DFT-PBEsol predicts that In₃Ga₂Al₃P₇N in Cm has an alloy formation enthalpy from the Cm parent compounds In₃Ga₂Al₃P₈ and In₃Ga₂Al₃N₈ of 79.30 meV per atom.
vdW-DF gives In₃Ga₂Al₃PN₇ in Cm an alloy formation enthalpy from the Cm parent compounds In₃Ga₂Al₃P₈ and In₃Ga₂Al₃N₈ of 66.78 meV per atom.